Computed values

When Pb₄SSeTe₂(010) surface in Cm (film thickness 6.6 Å) is calculated with sX-LDA, the CBM depth below vacuum is 4.2 eV.
When the (010) surface of CsThS2F in P21/m (10.4 Å film) is calculated with r²SCAN, the CBM depth below vacuum is 2.1 eV.
We ran PBEsol+U on As₂BaMnO₈(110) surface in C2/m (film thickness 8.9 Å) (remark: not the ground state) and found that its CBM depth below vacuum is 4.8 eV.
When the (010) surface plane of indium aluminum sulfide InAlS₂ in Ima2 (film thickness 9.0 Å) is calculated with LDA, the CBM depth below vacuum is 3.2 eV.
When the (100) surface of Cd4ZnTe5 in I-4 (5.1 Å film) is calculated with HSE, the CBM depth below vacuum is 3.5 eV.
When GaIn₃P₂Sb₂(11-20) surface in R3m (film thickness 4.3 Å) is calculated with GGA-PBEsol, the CBM depth below vacuum is 3.7 eV.
When the (010) surface of Ge5S2SeTe2 in Cm (7.9 Å film) is calculated with HSE, the CBM depth below vacuum is 4.2 eV.
We ran rVV10 on an atomically thin sheet of GeS₂Se₂Sn in P2₁/m (layer count 2) and found that its CBM depth below vacuum is 5.7 eV.
When the (001) surface plane of lithium calcium arsenide LiCaAs in Pnma (film thickness 7.8 Å) is calculated with HISS, the CBM depth below vacuum is 1.7 eV.
When As₂Ga₂InSb(100) surface in I-4m2 (film thickness 10.5 Å) is calculated with HSE12, the CBM depth below vacuum is 3.8 eV.
We ran r²SCAN on the (110) surface plane of calcium vanadium oxide CaV₃O₈ in C2/m (film thickness 4.7 Å) and found that its CBM depth below vacuum is 5.5 eV.
We ran MS-B86bl on the (101) surface of BaMgBiH in P4/nmm (8.4 Å film) and found that its CBM depth below vacuum is 3.0 eV.